DFT results

HSE06 hybrid DFT gives the (0001) surface of Co (P6/mmm) (10.4 Å film) (remark: doubtful: the cells may be in different spin or electronic states, so their differences needn't come from the stated change) a density of states within about 0.2 eV of the Fermi level of 0.308 states/eV per atom, a spin polarisation near the Fermi level of -30.02 % and a largest spin moment on one atom of 2.210 μB.